We ran HSE06 on r2SCAN geometries on an In atom (bonded to 6 O at 2.14 to 2.27 Å) in amorphous indium-gallium oxide (3:1 In:Ga) (sample 3, generated by quenching, no defect introduced) (remark: such values missed their lab check, which had only other elements; a learned potential made the glass) and found that its quadrupole coupling C_Q of ¹¹⁵In is -144 MHz.